Li₂AgAsSe₄ (I4̄2m) / vdW-DF-C09 / volume per atom: 24.3 A^3/atom
GaGeSb (P3̄m1), neutral antimony on the germanium site, 24-atom cell, from the pure elements / r2SCAN (remark: doubtful: it includes the strain energy of another functional's geometry) / E_form: 0.64 eV
Ba₂Cd₂As₃ (C2/m), neutral missing arsenic atom (7-fold site), 42-atom cell / r2SCAN+D4 (remark: doubtful: the moment doesn't fit the electron count, so bands are partly filled on this k-mesh) / total magnetic moment per cell: 0.500 μB / maximum site-projected spin moment: 0.026 μB
SrRuSi3 (I4mm), (100) surface, 4.2 Å film / HSE06 / calculated band-gap energy: 0.00 eV